First-principles data

| crystal | symmetry | system | method | remark | work function [eV] |
|---|---|---|---|---|---|
| SrScIn | - | (100) film, about 7 Å thick (on the ordered crystal's own axes), with Al for the outermost In | HSE06 | - | 3.31 |
| TaVN(112̄0) surface | P3m1 | 6.0 Å film | HSE06 | - | 3.53 |
| ThPt₂(001) surface | I4/mmm | 7.2 Å film | HSE06 | doubtful | 3.64 |
| Sc₂IrO₆(001) surface | P4₂/mnm | 9.3 Å film | HSE06 | - | 3.99 |
| HfTiSi4 | F222 | (110) surface, 8.4 Å film | PBEsol | - | 4.17 |
| YNiCu | - | film with its surfaces parallel to the (110) planes, about 9 Å thick (on the ordered crystal's own axes), with Ag for the outermost Cu | r²SCAN | - | 3.59 |
| PtNi₂Si₃(112̄0) surface | R3m | 7.4 Å film | MS0 | doubtful: the cells may differ in a second way, such as a distortion that only some of them made, so their differences needn't come from the stated change | 4.90 |
| CaZn₂GaAl(100) surface | I4̄m2 | 6.1 Å film | r²SCAN | - | 3.79 |
| LaCr₂P₂(101) surface | I4/mmm | 7.1 Å film | HSE03 | doubtful | 4.11 |
| Y₅SiSe₅(100) surface | C2/m | 18.2 Å film | MS-B86bl | - | 3.09 |
| TiCoGe2 | P4/nmm | (100) surface, 5.5 Å film | r²SCAN | - | 4.38 |
| VTi₃C₃N(112̄0) surface | R3m | 6.0 Å film | HSE06 | - | 3.68 |